Crystal & Case & Method & Remark & Electron affinity [eV] \\
\hline
ordered Hf$_{0.5}$Zr$_{0.5}$O$_{2}$ & atomically thin sheet & PBEsol & - & 3.39 \\
GeSSe & atomically thin sheet & PBE & doubtful & 5.54 \\
CaCdCl$_{4}$ & atomically thin sheet & HSE06@PBE & - & 3.65 \\
AsInSTe$_{2}$ & atomically thin sheet & PBE & doubtful & 5.67 \\
PtSe$_{3}$TeZr & atomically thin sheet, +2% equibiaxial in-plane strain & PBE & doubtful & 4.49 \\
hafnium dioxide & atomically thin sheet & HSE06@PBE & - & 2.74 \\
Hf$_{3}$S$_{8}$Sn & atomically thin sheet & HSEsol & - & 6.26 \\
HfS$_{2}$Se$_{2}$Sn & atomically thin sheet & HSE06 & doubtful & 6.09 \\
MgBr2 & sheet & MS2 & - & 1.86 \\
molybdenum(IV) telluride & atomically thin sheet & PBEsol & - & 3.71 \\
S$_{5}$SeW$_{3}$ & atomically thin sheet, +2.25% uniaxial strain along the shortest lattice vector, other dimensions fixed & PBEsol & doubtful & 3.80 \\
MoS$_{3}$SeW & atomically thin sheet & PBE & doubtful & 4.24 \\
WMoS3Te & sheet & PBEsol & doubtful & 4.33 \\
ordered PtSe$_{1.5}$Te$_{0.5}$ & atomically thin sheet & vdW-DF2 & doubtful & 5.21 \\
MoS$_{2}$Te$_{2}$W & atomically thin sheet, +1% equibiaxial in-plane strain & r2SCAN & - & 4.03 \\
ordered GaTe$_{0.5}$Se$_{0.5}$ & atomically thin sheet & PBEsol & doubtful & 4.17 \\